Simulation summary

Task: estimate the PET-MAD-S 1.6+D3(BJ) (machine-learned potential) result for Sb2Se2Te (space group R3m) (+3% biaxial strain in the (0001) plane, other dimensions held) (remark: without LO-TO splitting).
Answer: highest phonon wavenumber at q = 0 (without LO–TO splitting) 183 cm^-1

Task: estimate the MACE-MPA-0 (machine-learned potential) result for monoclinic Pd4GeSi (space group C2/m) (remark: doubtful).
Answer: average volume per atom 16.3 Å3/atom

Task: estimate the GGA-PBE result for Al5Co2MnPtAu (space group Pm) (remark: doubtful: it includes the strain energy of another functional's geometry).
Answer: E_f -0.49 eV per atom

Task: estimate the r²SCAN result for trigonal ZrTe2 (space group P-3m1) (+1.5% biaxial strain in the (0001) plane, other dimensions held).
Answer: electronic DOS in a window of about ±0.2 eV centered on the Fermi energy 0.244 states/eV per atom and average electron speed at the Fermi level 4.624 10⁵ m/s